With HSE06 ΔSCF on r2SCAN+rVV10 geometries, we obtain for a surface Hf atom (bonded to 6 O, and to O of the adsorbate; 1.1 Å below the adsorbate-free surface's top heavy atom) beside intact adsorbed H2O on clean (001) face of HfO2 in the monoclinic phase (areal coverage of 0.95 per square nanometer) (remark: its lab check passed, but had no case like this; the surface is metastable, as it has a lower form; at best metastable, as a reacted form is lower; less sure for a transition metal in a compound) a core-level Hf 4f7/2 binding-energy shift (relative to the substrate's own line) of 0.15 eV.